First-principles data

Task: estimate the r2SCAN meta-GGA result for trigonal Ti2Cu4Zn3 [P-3m1, no. 164].
Answer: electrons per atom (filled shells, Ti 3d) 3.2, band centre from the Fermi level (filled shells, Ti 3d) -1.94 eV, electrons per atom (filled shells, Cu 3d) 9.7, band centre from the Fermi level (filled shells, Cu 3d) -3.55 eV, electrons per atom (filled shells, Zn 3d) 10 and band centre from the Fermi level (filled shells, Zn 3d) -7.55 eV

Task: estimate the r²SCAN+rVV10 result for monoclinic C12H14N2O4S [Pc, no. 7].
Answer: electrons per atom (filled shells, C 2p) 2.6, band centre from the valence band top (filled shells, C 2p) -5.22 eV, electrons per atom (filled shells, H 1s) 0.6, band centre from the valence band top (filled shells, H 1s) -5.84 eV, electrons per atom (filled shells, O 2p) 4.5 and band centre from the valence band top (filled shells, O 2p) -4.18 eV

Task: estimate the r2SCAN meta-GGA result for monoclinic La4Ni2Cu [Cc, no. 9].
Answer: electrons per atom (filled shells, La 5d) 2.4, band centre from the Fermi level (filled shells, La 5d) -1.69 eV, electrons per atom (filled shells, La 4f) 0.2, band centre from the Fermi level (filled shells, La 4f) -1.51 eV, electrons per atom (filled shells, Ni 3d) 8.8 and band centre from the Fermi level (filled shells, Ni 3d) -2.08 eV

Task: estimate the r²SCAN+rVV10 result for orthorhombic KPbPS4 [Pnma, no. 62].
Answer: electrons per atom (filled shells, K 3p) 6.0, band centre from the valence band top (filled shells, K 3p) -13.00 eV, electrons per atom (filled shells, Pb 6s) 2.0, band centre from the valence band top (filled shells, Pb 6s) -6.40 eV, electrons per atom (filled shells, Pb 6p) 1.4 and electrons per atom (filled shells, P 3p) 2.8

Task: estimate the r2SCAN meta-GGA result for orthorhombic Ca3Ga5Al6 [Pmmn, no. 59].
Answer: electrons per atom (filled shells, Ga 4s) 1.2, band centre from the Fermi level (filled shells, Ga 4s) -6.40 eV, electrons per atom (filled shells, Ga 4p) 2.5, band centre from the Fermi level (filled shells, Ga 4p) -2.90 eV, electrons per atom (filled shells, Al 3p) 2.2 and band centre from the Fermi level (filled shells, Al 3p) -3.70 eV

Task: estimate the r²SCAN+rVV10 result for monoclinic MnPd2Te6 [C2/m, no. 12].
Answer: electrons per atom (filled shells, Te 5p) 4.2 and band centre from the Fermi level (filled shells, Te 5p) -3.07 eV

Task: estimate the r2SCAN meta-GGA result for monoclinic Hf2ON2 [C2/m, no. 12].
Answer: electrons per atom (filled shells, Hf 5d) 1.9, band centre from the valence band top (filled shells, Hf 5d) -3.34 eV, electrons per atom (filled shells, O 2p) 4.9, band centre from the valence band top (filled shells, O 2p) -3.78 eV, electrons per atom (filled shells, N 2p) 4.2 and band centre from the valence band top (filled shells, N 2p) -2.28 eV

Q: What does r²SCAN+rVV10 give for CoS6F2 [P-1]?
A: The electrons per atom (filled shells, Co 3d) is 7.2, the band centre from the valence band top (filled shells, Co 3d) is -2.53 eV, the electrons per atom (filled shells, S 3p) is 3.7, the band centre from the valence band top (filled shells, S 3p) is -3.74 eV, the electrons per atom (filled shells, F 2p) is 5.7 and the band centre from the valence band top (filled shells, F 2p) is -4.02 eV.